Simulation summary

Calculations on Nb5AlSn2 (I4/mcm, No. 140) with r²SCAN+rVV10 yield a total magnetic moment per atom of 0.00 Bohr magnetons per atom.

Calculations on MoO2F (Imma, No. 74) with r2SCAN yield a total magnetic moment per atom of 0.00 Bohr magnetons per atom.

Calculations on CaRhIr (Cmcm, No. 63) with r2SCAN yield a total magnetic moment per atom of 0.00 Bohr magnetons per atom.

Calculations on PrMo2Si2C (P4/mmm, No. 123) with r2SCAN (remark: 4f moments left out) yield a total magnetic moment per atom of 0.00 Bohr magnetons per atom.

With r2SCAN, we obtain for Ag3Mg2In3S8 (R-3m, No. 166) a total magnetic moment per atom of 0.00 Bohr magnetons per atom.

Calculations on BaSm2PtO5 (P4/mbm, No. 127) with r2SCAN (remark: 4f moments left out) yield a total magnetic moment per atom of 0.00 Bohr magnetons per atom.

Calculations on Sr4PtBi2 (I-42d, No. 122) with r²SCAN+rVV10 yield a total magnetic moment per atom of 0.00 Bohr magnetons per atom.

Calculations on CoSc3O6 (R-3, No. 148) with r2SCAN yield a total magnetic moment per atom of 0.00 Bohr magnetons per atom.

Calculations on PbCuScS3 (Cmcm, No. 63) with r2SCAN yield a total magnetic moment per atom of 0.00 Bohr magnetons per atom.

Calculations on beryllium diphosphide (BeP2) (C2/c, No. 15) with r2SCAN yield a total magnetic moment per atom of 0.00 Bohr magnetons per atom.

With r2SCAN, we obtain for V15F32 (P-1) (remark: the magnetic order is undecided) a total magnetic moment per atom of 0.91 Bohr magnetons per atom.

With r2SCAN, we obtain for MgHf5TiNbCo7Sb8 (R3m, No. 160) a total magnetic moment per atom of 0.00 Bohr magnetons per atom.

Calculations on Na3CaCrRe3B8P16 (R3m, No. 160) with HSE06 yield a total magnetic moment per atom of 0.00 Bohr magnetons per atom.

Calculations on YPtAsO6 (P312, No. 149) with r2SCAN yield a total magnetic moment per atom of 0.00 Bohr magnetons per atom.

With HSEsol, we obtain for PbBi2MgTi2O9 (P3c1, No. 158) a total magnetic moment per atom of 0.00 Bohr magnetons per atom.

Calculations on 2H-barium cobaltite with r²SCAN+U (remark: the magnetic order is undecided) yield a total magnetic moment per atom of 0.20 Bohr magnetons per atom.